1. AlBr<sub>3</sub> [R-3, rhombohedral]: derived from a calculation of effective masses (r²SCAN on HSE06+D3's structure, without spin-orbit coupling) average effective mass m* of the heavier carrier relative to that of the lighter carrier, calculated with r²SCAN 2.37
2. ScI<sub>3</sub> [R-3, rhombohedral]: derived from a calculation of effective masses (r²SCAN on HSE06+D3's structure, without spin-orbit coupling) average effective mass m* of the heavier carrier relative to that of the lighter carrier, calculated with r²SCAN 2.41
3. K<sub>3</sub>TlF<sub>4</sub> [Pm-3m, cubic]: derived from a calculation of effective masses (r²SCAN on HSE06's structure, without spin-orbit coupling) average effective mass m* of the heavier carrier relative to that of the lighter carrier, calculated with r²SCAN 1.20